Hf2 S3 Se3 Zr1 in P3m1, no. 156, antimony substituting for sulfur (site 3 of 3), 1/12 substitution by SevenNet-0+D3(BJ) (machine-learned potential) => substitution energy 2.84 eV
anhydrite (CaSO4) in Cmcm, Y substituting for Ca, 1 in 8 by PET-OMat-S (machine-learned potential) => substitution energy -0.38 eV
Ge2 Si3 in Cm, no. 8, boron substituting for silicon (next to 1 Ge and 3 Si), 1/18 substitution by LAK (remark: doubtful: it includes the strain energy of another functional's geometry) => substitution energy 1.09 eV
Al1 As2 Ga1 in I-4m2, no. 119, selenium substituting for arsenic (next to 2 Al and 2 Ga), 1/16 substitution by DFT (PBE) (remark: doubtful: it includes the strain energy of another functional's geometry) => substitution energy 0.33 eV
La2 O9 Si3 in P6_3/m, no. 176, boron substituting for silicon, 1/6 substitution by PBE+D3 (remark: doubtful: it includes the strain energy of another functional's geometry) => substitution energy 2.96 eV
C3 Ge2 Si3 Sn2 in P3m1, no. 156, boron substituting for carbon (site 1 of 3), 1/9 substitution by PET-OMAD-S (machine-learned potential) => substitution energy -0.20 eV
In3Ga4AlP8 in Pm, Ru substituting for Ga (site 2 of 4), 1 in 8 by r2SCAN+D3(BJ) (remark: doubtful: it includes the strain energy of another functional's geometry) => substitution energy 1.61 eV
LiIO3 in P3, Si substituting for I, 1 in 6 by DFT (PBEsol) => substitution energy -3.55 eV